| formula | system | method | remark | result |
|---|---|---|---|---|
| the reaction Al(CH3CH(CH2)CH3)3Cl* + Ti(N(CH3)2)2Cl* → Ti(CH3CH(CH2)CH3)(N(CH3)2)2Cl* + Al(CH3CH(CH2)CH3)2Cl* on Al-terminated Al3Ti(110) | - | harmonic transition-state theory on RPBE//rev-vdW-DF2 | only an estimate, as no saddle converged | log10 of the forward rate constant in s⁻¹ (200 °C, per site at unit coverages) -10.1; log10 of the forward rate constant in s⁻¹ (300 °C, per site at unit coverages) -6.5; log10 of the forward rate constant in s⁻¹ (400 °C, per site at unit coverages) -3.9; log10 of the backward rate constant in s⁻¹ (300 °C, per site at unit coverages) 2.4 |
| reaction chd* → cyclo[CH2CHCHCHCHCH]* + H* on Ru(0001) precovered with 9.8 O per nm² | 1.02 nm² cell, chd: 1,3-cyclohexadiene | harmonic transition-state theory on RPBE//rev-vdW-DF2 | the layer rearranges into a higher form than its reference, and a lower one may exist; the reactant is unbound in this method, so this means little | log10 of the forward rate constant in s⁻¹ (200 °C) 8.5; log10 of the forward rate constant in s⁻¹ (300 °C) 9.4; log10 of the forward rate constant in s⁻¹ (400 °C) 10.0 |
| surface reaction Nb(CH₃)₂Cl_ads → Nb(CH₃)Cl_ads + CH₃_ads on NbSi₂(10-12), Si termination | - | harmonic transition-state theory on RPBE//rev-vdW-DF2 | the surface itself rearranges | log10 of the forward rate constant in s⁻¹ (200 °C) 8.9; log10 of the forward rate constant in s⁻¹ (300 °C) 9.6; log10 of the forward rate constant in s⁻¹ (400 °C) 10.1 |
| the reaction SiH2Cl* → SiHCl* + H* on Ni/Si-terminated NiSi(010) (axes b < a < c) | - | harmonic transition-state theory on optB88-vdW//rev-vdW-DF2 | the same calculation in rev-vdW-DF2 missed its lab check on barriers; the barrier may be too low, as DFT didn't follow the whole path | log10 of the forward rate constant in s⁻¹ (200 °C) 10.6; log10 of the forward rate constant in s⁻¹ (300 °C) 11.1; log10 of the forward rate constant in s⁻¹ (400 °C) 11.4; log10 of the backward rate constant in s⁻¹ (300 °C, per site at unit coverages) 5.7 |